Simulation summary

Compound  Symmetry  Case  Method  Result
Sc4SbTe3  C2/m, monoclinic  substitutional iodine on the tellurium site (site 1 of 2), site fraction 1/18  DFT-PBEsol  substitution energy 0.87 eV
Ag2MnGeS4  I-4  -  DFT (r2SCAN)  lattice constant a 5.734 Å; lattice constant c 10.74 Å